Computed values

rev-vdW-DF2 gives MoOCl2 adsorbed on Si-terminated tetragonal MoSi2(112) precovered with 12.1 O per nm² (1.24 nm² cell) (remark: the surface itself rearranges; the layer rearranges into a higher form than its reference, and a lower one may exist; an adsorbed state may be short-lived; the layer has a lower arrangement that the search missed; may include a further rebuilding of the surface) a d(Mo–O) in the adsorbate of 2.10 angstrom. rev-vdW-DF2 predicts that MoO(HCl)(NH2)Cl3 adsorbed on Mo/N-terminated β-Mo2N(001) (remark: some starts fell apart, so it may be short-lived) has a d(Mo–O) in the adsorbate of 1.96 angstrom.